Simulation summary

Task: estimate the r2SCAN+rVV10 result for an isolated slab with 5 metal-atom layers built from bulk ferroelectric Pca21 HfO2 in the (111) orientation (polar axis along c, clean surfaces) (remark: not checked against measurements; includes the effect of the field from its faces' net charge).
Answer: excess normal force per unit width per face along the 7.11 Å cell edge (positive in tension) 3.13 N/m, excess stress per surface transverse to the 7.11 Å cell edge (positive values tensile) 3.07 N/m and magnitude of the shear component of the excess stress per face along the 7.11 Å axis 0.13 N/m